crystal & system & theory & remark & reaction threshold energy from thermochemistry at 0 K [eV] \\
\hline
gas-phase dissociative electron attachment e⁻ + PMe2(SMe) → PMe2⁻ + SMe & - & ωB97M-V//ωB97X-D3(BJ) & not checked against measurements & 2.27 \\
gas-phase dissociative electron attachment e⁻ + AlMe2(NSi2H6) → AlMe(NSi2H6) + CH3⁻ & - & PBE0-D3(BJ)//ωB97X-D3(BJ) & not checked against measurements & 3.50 \\
gas-phase dissociative ionization e⁻ + ZnH(NEt2) → ZnH⁺ + NEt2 + 2 e⁻ & - & ωB97M-V//ωB97X-D3(BJ) & not checked against measurements & 10.86 \\
the gas-phase ion-pair formation e⁻ + AlMe2(dmae) → AlMe(dmae)⁺ + CH3⁻ + e⁻ & dmae: 2-dimethylaminoethoxo & r2SCAN-D4//ωB97X-D3(BJ) & not checked against measurements & 8.54 \\